Computed values

| crystal | symmetry | case | functional | remark | result |
|---|---|---|---|---|---|
| SnInAu$_2$ | P4/mmm | - | HSE12s | - | DOS within ~0.2 eV of E$_F$ 0.277 states/eV per atom |
| Cr$_4$W$_4$Ta | I4/mmm | biaxial ε$_∥$ = -2%, (001) plane | r2SCAN | - | DOS within ~0.2 eV of E$_F$ 0.477 states/eV per atom; average in-plane normal stress (+ tensile, − compressive) -11.11 GPa |
| SmAg2Zn | R-3m | - | HSE06 | - | DOS within ~0.2 eV of E$_F$ 0.994 states/eV per atom; spin polarisation near the Fermi level 60.56 %; maximum site-projected spin moment 5.404 μ_B |
| InB2NSb2 | P3m1 | - | PBEsol | - | DOS within ~0.2 eV of E$_F$ 0.084 states/eV per atom; Hill-averaged shear modulus G$_H$ 58.68 GPa; E$_{VRH}$ 146.7 GPa; C$_{11}$ 194.3 GPa; C$_{12}$ 59.35 GPa; C$_{13}$ 39.15 GPa |
| Ru$_3$Hf$_3$GeSi$_2$ | P$\bar{6}$2m | - | SCAN+rVV10 | - | DOS within ~0.2 eV of E$_F$ 0.413 states/eV per atom |
| Ni$_5$Ti | Cmmm | biaxial ε$_∥$ = -1.5%, (001) plane | PBEsol | - | DOS within ~0.2 eV of E$_F$ 0.992 states/eV per atom; strain energy E$_s$ 4.217 meV per atom; average in-plane normal stress (+ tensile, − compressive) -4.311 GPa |
| ZnNi$_3$La$_2$Sb$_4$ | P$\bar{4}$m2 | -0.5% uniaxial strain parallel to [110] | BLYP | doubtful: the average over energy may be far from the value at the Fermi level itself, and can even change the other way | DOS within ~0.2 eV of E$_F$ 0.406 states/eV per atom |
| Al$_5$AgTi$_4$ | P4/mmm | +2.4% uniaxial strain parallel to [001] | AM05 | - | DOS within ~0.2 eV of E$_F$ 0.756 states/eV per atom |
| InFe$_6$Sb | P4/mmm | biaxial ε$_∥$ = +2.4%, (001) plane | PBEsol | - | DOS within ~0.2 eV of E$_F$ 0.911 states/eV per atom; spin polarisation near the Fermi level -39.61 %; maximum site-projected spin moment 2.418 μ_B; magnetocrystalline anisotropy energy (MAE, easy axis positive) -0.107 meV per atom; K$_{MCA}$ (> 0 for an easy axis) -1.295 MJ/m³; orbital moment of the most magnetic element 0.063 μ_B |
| Pd5Ag2Se | I4mm | - | PBEsol | - | DOS within ~0.2 eV of E$_F$ 0.477 states/eV per atom; Hill-averaged shear modulus G$_H$ 28.30 GPa; E$_{VRH}$ 79.69 GPa; C$_{11}$ 148.9 GPa; C$_{12}$ 139.9 GPa; C$_{13}$ 125.0 GPa |
| ZnSrO$_2$ | P4/mmm | - | r2SCAN | - | DOS within ~0.2 eV of E$_F$ 0.056 states/eV per atom |
| Pd$_5$Co$_2$Fe | Cmmm | - | r2SCAN | - | DOS within ~0.2 eV of E$_F$ 0.646 states/eV per atom; spin polarisation near the Fermi level -56.76 %; maximum site-projected spin moment 3.441 μ_B |